Calculated properties

trigonal AsSeI in P3m1; r2SCAN0; theoretical smallest direct gap 2.398 eV
D03-ordered AlFe3, biaxially strained by +2% in the (001) plane; LDA (remark: doubtful: the run may have ended in a false, metastable or unconverged electronic or spin state); volume 11 Å³/atom